[LAK on r2SCAN geometries] low-density a-InGaZnO₄ (ρ = 5.24 g/cm³), O atom (bonded to 2 In, 1 Ga and 1 Zn; 2.87 Å from the defect) at an O vacancy holding two H (charge +2; as one H on metal and a hydroxyl; the missing O was bonded to 2 Ga and 1 Zn; nearest metals Ga at 1.9 Å, Ga at 1.9 Å, Zn at 2.6 Å, In at 3.6 Å and Ga at 3.8 Å) (remark: such values missed their lab check; a learned potential made the glass): ¹⁷O quadrupole coupling constant (C_Q) = -2.31 MHz
[r2SCAN meta-GGA] a-InGaZnO (In:Ga:Zn = 10:1:1), O atom (bonded to 2 In, 1 Ga and 1 Zn at 1.91 to 2.30 Å), defect-free, quenched sample 3 (remark: such values missed their lab check; a learned potential made the glass): ¹⁷O quadrupole coupling constant (C_Q) = 3.83 MHz, asymmetry parameter η of the electric field gradient tensor = 0.77
[r2SCAN meta-GGA] amorphous In-Ga-Zn oxide (In:Ga:Zn = 4:1:1), O atom (bonded to 2 In and 1 Zn at 1.94 to 2.07 Å), defect-free, quenched sample 1 (remark: such values missed their lab check; a learned potential made the glass): ¹⁷O quadrupole coupling constant (C_Q) = 1.74 MHz, asymmetry parameter η of the electric field gradient tensor = 0.39
[r2SCAN meta-GGA] amorphous In-Ga-Zn oxide (In:Ga:Zn = 2:1:1), O atom (bonded to 3 In; 3.20 Å from the defect) at interstitial H (charge -1; as H on metal; nearest metals In at 1.8 Å, In at 2.3 Å, Zn at 2.4 Å, Zn at 3.0 Å and Zn at 3.1 Å) (remark: such values missed their lab check; a learned potential made the glass; usually not the lowest form at this charge): ¹⁷O quadrupole coupling constant (C_Q) = 4.53 MHz, asymmetry parameter η of the electric field gradient tensor = 0.39
[r2SCAN meta-GGA] a-InGaZnO (In:Ga:Zn = 1:1:4), O atom (bonded to 1 Ga and 3 Zn; 2.90 Å from the defect) at an O vacancy holding one H (charge -1; as H on metal; the missing O was bonded to 4 Zn; nearest metals Zn at 1.9 Å, Zn at 2.1 Å, Zn at 2.1 Å, Zn at 2.8 Å and Zn at 3.0 Å) (remark: such values missed their lab check; a learned potential made the glass; it may ionize in a larger cell; metals trap two of the electrons, and in HSE06 such forms are almost never as stable as charge +1): ¹⁷O quadrupole coupling constant (C_Q) = 2.30 MHz, asymmetry parameter η of the electric field gradient tensor = 0.77